{"formula": "SnSi3CGe3", "sg": "Pm, no. 6", "xc": "HSE06 hybrid DFT", "remark": "doubtful: the cell and its end members may not have kept one structure", "ΔE_mix vs. Amm2 Si4CGe3 and Amm2 Sn4CGe3 [meV/atom]": 17.89}